According to ωB97M-V//ωB97X-D3(BJ), the gas-phase dissociation GaMe2F → GaMeF + CH3 (remark: not checked against measurements) has a bond dissociation energy at 0 K of 3.21 eV.
At the rev-vdW-DF2 level, the band of the twist of BH2 bonded to two Si (one mode per cell) at the reacting site after the step BH3(g) + H* → BH2* + H2(g) (at a surface Si atom) on H-covered Si(001)-2×1 (2.4 nm² cell) (remark: not checked against measurements; the product may have lower forms) shows an infrared intensity (per cell, field normal to the surface) of 0.0 km/mol.
According to PBEsol, antipolar Pbca-ZrO₂ with 6.25% of the host cations replaced by silicon (in-plane lattice fixed to the polar phase's (111) plane at +1% biaxial strain, most stable orientation of this phase, one Zr₃₀Si₂O₆₄ special quasirandom structure) (remark: not checked against measurements) has a shortest edge of the pseudocubic cell of 5.051 Å, a middle edge of the pseudocubic cell of 5.081 Å and a longest edge of the pseudocubic cell of 5.242 Å.
At the PBEsol + harmonic transition-state theory on rescaled r²SCAN geometries and vibrations level, Fᵢ migration in trigonal Ta₂N in P-31m, trigonal (in the (001) plane, along the fastest direction, HF and H₂ at 1 bar each, hypothetical dilute solid solution with no compound phases) (remark: not checked against measurements; reaching this path from the most stable site may cost more) shows a log10 of the permeability in atoms/(m s) (100 °C) of -30.3, a log10 of the permeability in atoms/(m s) (400 °C) of -9.2 and a log10 of the permeability in atoms/(m s) (800 °C) of 0.7.
At the r²SCAN level, a Zn atom (bonded to 4 O; 2.48 Å from the defect) at interstitial H (charge -1; as a hydroxyl; nearest metals Zn at 2.5 Å, Zn at 2.5 Å, Zn at 2.7 Å, Zn at 3.2 Å and Zn at 3.6 Å) in amorphous InGaZnO₄ with a low mass density of 5.53 g cm⁻³ (remark: such values missed their lab check; a learned potential made the glass; it may ionize in a larger cell; metals trap two of the electrons, and in HSE06 such forms are almost never as stable as charge +1; includes a lasting rearrangement of the glass) shows a quadrupole coupling C_Q of ⁶⁷Zn of 9.6 MHz and a field-gradient asymmetry η of 0.77.
At the PBEsol level, w-GaN:Y with Y at 8.33% of cation sites (stress-free, Ga₄₄Y₄N₄₈ SQS supercell, one configuration, monodomain) (remark: not checked against measurements) shows an elastic constant C11 of 305 GPa, an elastic constant C12 of 129 GPa, an elastic constant C13 of 104 GPa, an elastic constant C33 of 313 GPa and an elastic constant C44 of 81 GPa.
At the rev-vdW-DF2 level, cleavage of nitrogen from surface-bound HCN, with CH and N both staying adsorbed, on CoSi₂(111) terminated by silicon shows a C-N distance in the transition state (breaking bond) of 2.19 Å, a magnitude of the transition state's imaginary frequency (rigid slab) of 220 cm-1, a net Bader charge on the adsorbate in the transition state of -2.57 e and a zero-point correction to the forward barrier of -0.07 eV.
At the PBE0-D3(BJ)//ωB97X-D3(BJ) level, the dissociation of an isolated FeI₂(CO)₃ molecule into FeI(CO)₃ and I⁻ upon capture of a free electron (remark: not checked against measurements; a ground state's spin is unsure) shows a thermochemical threshold energy at 0 K of -1.37 eV.
At the HISS level, hydrogen interstitial (H_i) in amorphous Ga₂O₃ (realization no. 4 of the 180-atom cell, electron chemical potential at the CBM, atomic reference ½H₂) (remark: a learned potential made the glass; the activation energy is too high, to judge by measurements) shows a lowest formation energy plus long-range migration barrier (charge +1) of 1.64 eV.
At the ωB97X-D3(BJ) (ωB97X-V for some structures) level, the gas-phase reaction Ru(C2H5)Cp(CO)2 + Si(OH)4 → Ru(OSi(OH)3)(C2H5)(CO)2 + CpH (second reactant: a molecular model of a silanol, in a model with no Si-H; surface modeled: silica) (remark: the new group bends back onto the metal, which a surface may not allow) shows a reaction entropy at 298 K and 1 bar of -1.0 J/(mol K) and a zero-point contribution to the reaction enthalpy of -1.9 kJ/mol.
According to LDA, a perovskite cell of 4 SrTiO₃ units with 3 of its strontium atoms replaced by barium (lowest arrangement found, (111) film clamped to the lattice of SrRuO3, space group Pm, pseudocubic axes a ≤ b ≤ c, single domain at 0 K and fixed strain) (remark: the same calculation in r2SCAN+rVV10 missed its lab check; for one orientation of the dopants; seems to include a switch that may be irreversible; the cell is polar, so this may be a frozen ferroelectric's response; r2SCAN+rVV10 missed a lab check of how strain shifts anatase's soft mode; omits the quantum motion that keeps real SrTiO3 non-polar) has a polarization induced by 1 MV/cm (normal to the film, in the softer sense) of 45.01 μC/cm² and an energy density stored at 1 MV/cm (normal to the film, in the softer sense) of 4.40 J/cm³.
According to HSE06, diffusion of the O self-interstitial along the (110) twin boundary in monoclinic ZrO2 (charge -2) (remark: not checked against measurements; no finite-size charge correction; the two grains differ in potential) has a migration barrier (along [001]) of 0.44 eV, a migration barrier (in the plane, perpendicular to [001]) of 0.96 eV and a migration barrier in the easiest direction minus the bulk's of 0.22 eV.
At the LAK ΔSCF on r²SCAN geometries level, an O atom (neighbours Ga at 1.83 Å (which has 3 O), Ga at 1.94 Å (4 O), Zn at 2.07 Å (4 O); 1.97 Å from the defect) at an O vacancy holding one H (charge +1; as H on metal; the missing O was bonded to 3 Ga; nearest metals Ga at 1.7 Å, Ga at 1.9 Å, Ga at 2.0 Å, Zn at 3.5 Å and Zn at 3.5 Å) in amorphous In-Ga-Zn oxide (In:Ga:Zn = 1:3:2) (remark: not checked against measurements; a learned potential made the glass; without the cell's charged background, about 0.2 eV higher per unit of positive charge) shows a core-level O 1s binding-energy shift (relative to its element's mean in the defect-free film) of 0.20 eV.
According to r²SCAN+rVV10, a Si(In) center in zinc-blende InSb in F-43m, cubic has a Bader charge of the Si atom (defect charge +1) of 0.21 e.
At the r²SCAN ΔSCF on r²SCAN+rVV10 geometries level, a surface Ru atom (bonded to 6 Al and 4 Ru, and to S of the adsorbate; 0.1 Å above the adsorbate-free surface's top heavy atom; one of 2 alike) beside adsorbed atomic S on clean RuAl(110) surface (coverage = 1.00/nm2) (remark: its lab check passed, but had no case like this) shows a core-level Ru 3d5/2 binding-energy shift (relative to the substrate's own line) of 0.32 eV, an initial-state part of the Ru 3d5/2 shift (relative to the substrate's own line) of 0.40 eV and a final-state (screening) part of the Ru 3d5/2 shift (relative to the substrate's own line) of -0.08 eV.
According to HSE06, a Cᵢ center in α-Al₂O₃ in R-3c, rhombohedral (using elemental reference phases for the atomic chemical potentials) (remark: a lower state may be missing; not checked against measurements) has a formation energy with Fermi level at valence band top (charge -2) of 19.49 eV.